We ran r²SCAN on HSE06 geometries on the Ge_Si–B_C center in 4H-SiC (4H polytype, charge 0, spin 1/2, on the hexagonal site of Si and the quasi-cubic site of C, about C1 symmetry, nucleus: C with 4 Si at 1.89 Å, 6.2 Å from the atom with the most spin) and found that its Voronoi spin population of the atom is 0.061 electrons.
When the Mg_Hf–C_O center in HfZrO4 (hafnium zirconium oxide) (Pc, No. 7) (polar orthorhombic phase, Hf and Zr in alternate (001) planes, charge +1, spin 1/2, on the O site with 2 Hf and 1 Zr at a mean 2.11 Å, about C1 symmetry, nucleus: Hf with 6 O at 2.10 to 2.27 Å and 1 C at 2.26 Å, 2.26 Å from the atom with the most spin) is calculated with r²SCAN on HSE06 geometries (remark: this charge is never the stable one), the Voronoi spin population of the atom is 0.054 electrons.